Simulation summary

Q: What does DFT-HSE06 give for ZrAg3NaSe4 (#215)?
A: The shear modulus (VRH average) is 11.06 GPa, the modulus of elasticity (Hill average) is 29.42 GPa, the stiffness matrix element C11 is 51.05 GPa, the stiffness matrix element C12 is 17.78 GPa, the stiffness matrix element C44 is 8.37 GPa and the Poisson's ratio (Voigt–Reuss–Hill average) is 0.330.

Task: estimate the PET-OMat-S (machine-learned potential) result for Ga4YMg2 (#15).
Answer: shear modulus (VRH average) 25.54 GPa, modulus of elasticity (Hill average) 66.72 GPa, Poisson's ratio (Voigt–Reuss–Hill average) 0.306, longitudinal sound velocity vl (polycrystalline) 4.317 km/s, S-wave velocity of the polycrystalline material 2.283 km/s and θD^el 279.2 K